Simulation summary

Within DFT (PBE), lead zirconate titanate 50/50 in No. 87 is found to have a formation energy per atom of -2.39 eV atom⁻¹. FeMn2Ag3O6 in No. 164 was studied in r2SCAN meta-GGA, where its maximum site-projected spin moment equals 4.150 μB. WZrO5 in No. 6 (+1% biaxial strain in the (001) plane) was studied in PET-MAD-S 1.6 (machine-learned potential), where its cell volume per atom equals 13.8 Å^3/atom. Cu2NbTi in No. 25 was studied in DFT-LDA, where its computed energy band gap equals 0.00 eV. Ni4GeSi3 in Pm was studied in GFN1-xTB (tight binding) (remark: doubtful: it relaxed to a cell whose proportions differ from the given one's by over 8%), where its minimum optical phonon frequency ω_min at the Γ point (imaginary modes negative) equals 77.19 cm^-1. Zn2CdMgO4 in No. 6 was studied in MACE-MPA-0 (machine-learned potential), where its formation energy per atom equals -1.74 eV atom⁻¹. ZrSiC2 in No. 160 (+1.2% biaxial strain in the (0001) plane) was studied in HSE06@PBE, where its computed energy band gap equals 1.85 eV. Within HSEsol, Ge2SnTiO6 in No. 25 is found to have a computed energy band gap of 2.70 eV. Within LAK, ordered Ge0.25Si0.75O2 in No. 143 (+0.8% uniaxial strain along [0001]) is found to have a computed minimum direct energy gap of 5.258 eV. lutetium orthotantalate in No. 115 was studied in DFT (PBE), where its lattice parameter a equals 3.550 Å, its lattice constant c equals 5.324 Å and its density ρ equals 10.39 g/cm³. Experimentally, LuTaO4 (phase not stated) has a density of 9.75 g/cm³. Within DFT (PBEsol), SnSc2PtO6 in No. 187 is found to have a formation energy per atom of -2.07 eV atom⁻¹. ScLaP in No. 139 was studied in PET-OMAD-S (machine-learned potential), where its cell volume per atom equals 22.5 Å^3/atom. Within SCAN, Sc5In2N7 in C2/m (-2.25% biaxial strain in the (001) plane) (remark: doubtful) is found to have a hole conductivity effective mass (directional harmonic mean) of 0.513 m_0. Within PET-OMAD-S+D3(BJ) (machine-learned potential), ordered WS1.25Se0.75 in No. 156 (-3% biaxial strain in the (0001) plane) is found to have an E_strain of 31.02 meV atom⁻¹ and a mean biaxial stress (tension positive) of -9.958 GPa. Within DFT (PBE), Nb3SrC6 in No. 160 is found to have a cell volume per atom of 12.8 Å^3/atom. BaPbCu2O4 in Amm2 was studied in DFT (PBE), where its formation energy per atom equals -1.20 eV atom⁻¹.